TbNi12B6 (R-3m) | r²SCAN (remark: 4f levels left out) | calculated band-gap energy: 0.00 eV